the NiCu (10-11) surface (R-3m, rhombohedral) (6.4 Å thick) was studied in DFT (PBEsol), where its surface energy equals 2.21 J m⁻².

Within r2SCAN meta-GGA, the (100) surface of In3N2P (Imm2) (3.7 Å film) is found to have a surface energy of 0.80 J m⁻².

Within optB88-vdW, the (001) surface of TaAs2 (I4/mmm) (8.5 Å film) (remark: doubtful: it includes the strain energy of another functional's geometry) is found to have a surface energy of 0.51 J m⁻².

Within PET-OMAD-S (machine-learned potential), the YGa3 (111) surface (Pm-3m, cubic) (12.2 Å thick) is found to have a surface energy of 0.96 J m⁻².

the Mg2GaGe (010) surface (P2_1/m, monoclinic) (7.9 Å thick) was studied in DFT-LDA (remark: doubtful: it includes the strain energy of another functional's geometry), where its surface energy equals 0.94 J m⁻².

Within SevenNet-0 (machine-learned potential), the Nb4MoGe3 (101) surface (I4/mcm, tetragonal) (4.5 Å thick) is found to have a surface energy of 1.67 J m⁻².

Within SevenNet-0 (machine-learned potential), the MgLaPd2 (11-20) surface (R-3m, rhombohedral) (9.0 Å thick) is found to have a surface energy of 0.82 J m⁻².

Within r2SCAN meta-GGA, the CaLa2Cu2O6 (101) surface (I4/mmm, tetragonal) (11.1 Å thick) is found to have a surface energy of 1.06 J m⁻².

the Cd2Zn2S3Se (11-20) surface (R3m, rhombohedral) (6.0 Å thick) was studied in DFT (PBEsol), where its surface energy equals 0.45 J m⁻².

the BaAs3 (100) surface (P2_1/c, monoclinic) (12.9 Å thick) was studied in HSE06 hybrid DFT (remark: doubtful: it includes the strain energy of another functional's geometry), where its surface energy equals 0.34 J m⁻².

Within CHGNet 0.3.0 (machine-learned potential), the Hf2MnRh (110) surface (Fm-3m, cubic) (11.2 Å thick) is found to have a surface energy of 1.17 J m⁻².

The (110) surface of Ga2GeSe (I-42d) (6.1 Å film) was studied in DFT (PBEsol), where its surface energy equals 0.63 J m⁻².